Computed values

We ran HSE on extra O atom at an interstitial site near the amorphous Hf0.5Zr0.5O2/amorphous SiO2 interface (4.0 Å inside amorphous Hf0.5Zr0.5O2 from interface 1, 3×Hf + 1×O bonding in charge state +2, 1×Hf + 1×Si in charge state -2) (remark: one site in one model; a metastable level; the glass itself may hold the carrier; includes a wider rearrangement of the stack; the defect moves or rebonds away from this site; not converged with the cell's size; this method missed its lab check; includes rebonding) and found that its vertical charge transition level above the VBM of amorphous Hf0.5Zr0.5O2 (charge +2 → +1) is 5.04 eV, its reorganization energy in the final charge state, q = +2 → +1 is 4.29 eV and its mass-weighted displacement ΔQ between charge states +2 and +1 is 6.5 amu^½ Å.